DFT results

Within r²SCAN+rVV10, a surface Al atom (bonded to F and 4 O, and to F of the adsorbate; 3.5 Å below the adsorbate-free surface's top heavy atom) beside reacted NF3 (split into NO (with O from the slab, with no bond to the surface) and 3 × F (on Al)) on amorphous Al2O3 with 7.2 F per nm² (coverage 0.90 per nm²) (remark: one small patch, and a learned potential made the glass; the surface is metastable, as it has a lower form; other products may be lower) is found to have a bond length Al-F of 1.75 Å, a shortest bond length Al-O of 1.88 Å, a longest bond length Al-O of 1.95 Å and a bond length Al-F (to the adsorbate) of 1.89 Å.